Simulation summary

LDA (VWN) predicts that ordered MoSe0.5Te1.5 [P3m1] has a computed smallest direct gap of 0.731 eV.

LDA gives Sn2GeSiO8 [Cmm2] a computed smallest direct gap of 1.423 eV.

GFN1-xTB (tight binding) predicts that Si2CGe [P-4m2] (-1% uniaxial strain along [110]) has a computed smallest direct gap of 0.783 eV.

GGA-PBE predicts that GeSc2Se2Te2 [Imm2] (-3.6% uniaxial strain along [001]) has a computed smallest direct gap of 0.357 eV.

Measurements on unstrained GaAs (zincblende, F-43m) find a band gap of 1.43 eV. PBEsol0 gives GaAs (gallium arsenide) (-1.5% equibiaxial strain in (001)) a computed smallest direct gap of 1.808 eV.

r²SCAN gives TiSiO4 [Pmma] a computed smallest direct gap of 3.745 eV.

rVV10 predicts that WSeTe [Cm] (+0.8% equibiaxial strain in (001)) has a computed smallest direct gap of 0.859 eV.

HSE06@PBE predicts that InAl5P2As4 [Pmm2] (+2.4% equibiaxial strain in (010)) has a computed smallest direct gap of 1.951 eV.

GGA-PBE gives PbTi2GeO6 [P4mm] a computed smallest direct gap of 2.468 eV.

GGA-PBE predicts that CuPt-ordered GaAlAs2 [R3m] (+3.6% uniaxial strain along [0001]) has a computed smallest direct gap of 0.476 eV.

As measured, ScN (rock-salt, Fm-3m) has a smallest direct gap of 2.1 eV. HSE predicts that h-ScN has a computed smallest direct gap of 2.333 eV.

GGA-PBE predicts that CdZrCSe [P3m1] has a computed smallest direct gap of 1.122 eV.